DFT results

* monoclinic Au9Ti (010) (No. 12), 4.0 Å thick film: EAM (force field) surface energy 1.17 J/m2
* tetragonal Al3GaIn2Sb6 (No. 115), Sb_In (q = 0) center, 24 atoms per supercell, pure elements as reference: AM05 (remark: doubtful: it includes the strain energy of another functional's geometry) formation energy 1.51 eV
* Fe2Co2Al7 (C2/m), (010) surface, 11.1 Å film: HSE06 work function 3.98 eV
* orthorhombic Al2Cu5V (No. 47), v_Cu (q = 0) center (next to 4 Al, 2 Cu and 2 V), 32 atoms/cell: r²SCAN mean outward shift of the defect site's first shell of neighbours -0.104 Å, largest shift of a host atom 0.143 Å
* orthorhombic NiAl7Cu4O16 (No. 35), near pair: PBEsol (remark: doubtful: the cells may differ in a second way, such as a distortion that only some of them made, so their differences needn't come from the stated change) interaction energy of the pair (negative for attraction) 0.011 eV
* rhombohedral SnLiAs (10-11) (No. 166), 14.4 Å thick film: HSE03 calculated smallest direct gap 0.864 eV
* orthorhombic CuRbO2 (100) (No. 63), 4.9 Å thick film: HSE06 calculated smallest direct gap 3.474 eV
* Sc3Pd2In3 (P-62m), Zn substituting for In, 1 in 9: HSE06 substitution energy 0.44 eV
* monoclinic GaAg2S3 (No. 9): PBEsol elastic Debye temperature 208.8 K
* TlTaF6 (R-3), Pb substituting for Tl, 1 in 4: PBEsol lattice constant a 5.876 Å, lattice constant c 16.40 Å, mean distance from the doped site to its 6 nearest neighbours 2.513 Å, change in volume per atom -10.49 %
* orthorhombic AgCu3Pd10Mo2 (No. 38): MACE-MPA-0 (machine-learned potential) volume 14.9 Å³/atom
* GaTi2C MAX phase, P_C center, on 1 of 8 sublattice sites: PBEsol density of states within about 0.4 eV of the Fermi level 0.413 states/eV per atom